DFT results

Formula & System & Method & Integrated spin magnetization in the atom's Voronoi volume [electrons] \\
\hline
c-Si & Fe(i)-In(Si) complex, charge 0, spin 3/2, about C2v symmetry, nucleus: In with 4 Si at 2.51 to 2.62 Å and 1 Fe at 2.74 Å, part of the defect, 2.74 Å from the atom with the most spin & DD-PBE0 on HSE06 geometries & 0.070 \\